Calculated properties

| Compound | Symmetry | Case | Method | Result |
|---|---|---|---|---|
| Sr2SeI2 | No. 164 | on the lattice of Sr2TeI2 | PBEsol+D3(BJ) | calculated smallest direct gap 3.319 eV |
| Ag4ZnMgSi2S8 | No. 38 | - | r2SCANh | calculated smallest direct gap 2.379 eV |
| BiAu3Na2RbAs | No. 160 | - | HSE06 | calculated smallest direct gap 0.870 eV |
| BaCa2I6 | No. 162 | at 1 GPa | DSH | calculated smallest direct gap 5.808 eV |
| Hg2CdTe3 | No. 36 | - | r2SCANh | calculated smallest direct gap 0.549 eV |
| NaLa2TaO6 | P21/c | +4.5% shear strain between [010] and [001] | HSE06 | calculated smallest direct gap 5.832 eV; energy relative to the unstrained cell 5.803 meV/atom; shear stress 2.956 GPa |
| C17H15NO4 | No. 1 | -2% biaxial strain in the (001) plane | HSE06+D3(BJ) | calculated smallest direct gap 3.387 eV |
| C4H4I2 | No. 2 | - | DD-RSH-CAM | calculated smallest direct gap 5.104 eV |